Formula & Space group & System & Method & Remark & Formation energy [eV] \\
\hline
monoclinic SnGe₇SSe₇ & No. 6 & neutral native Ge interstitial, relative to the pure elements, supercell of 32 atoms & PET-OMAD-S (machine-learned potential) & doubtful: it includes the strain energy of another functional's geometry & 1.3 \\
tetragonal Sr₂TiSnO₆ & No. 87 & neutral Ti-on-Sr antisite defect, relative to the pure elements, supercell of 30 atoms & MACE-MPA-0 (machine-learned potential) & - & 2.1 \\
tetragonal HfZrGe₂O₈ & No. 82 & neutral interstitial H atom, relative to the pure elements, supercell of 24 atoms & GGA-PBEsol & doubtful: it includes the strain energy of another functional's geometry & 2.1 \\
Si3C2 & R-3m & neutral F interstitial, 40-atom cell, Si-rich & GGA-PBE & - & -0.5 \\